{"formula": "Cu(111) surface, no adsorbates or surface termination groups", "case": "reaction O2 → O* + O* (dissociative adsorption), slab model with a 0.88 nm² lateral cell", "xc": "r²SCAN+rVV10", "Bader charge of the reacting Cu atom at the transition state [e]": 0.32}